amorphous SiO₂ film surface with an areal OH density of 4.1/nm², bis(cyclopentadienyl)cobalt adsorbed, 1.45 nm² cell / rev-vdW-DF2//r2SCAN+rVV10 (remark: not checked against measurements; one patch of a glass that a learned potential made; the slab has a lower form) / molecular E_ads, negative for exothermic adsorption -0.81 eV